compound; space group; method; calculated min. direct gap [eV]
Pd2SeS; P2/m; r²SCAN+rVV10; 0.59
ZrOTe; P4/nmm, tetragonal; HSE; 1.50
MnFeIn2O6; Pnma, orthorhombic; r²SCAN+U; 1.73
La2MgGeO6; P-1, triclinic; HSE; 5.33
IrSF; Pmmn, orthorhombic; r²SCAN+rVV10; 0.55
Ba4SnC3; P2_1/m, monoclinic; HSE; 0.20
cesium hexafluorophosphate (CsPF6); F-43m, cubic; HSE; 9.55
CsCeMnCl7; P42/mmc; r²SCAN+U; 1.41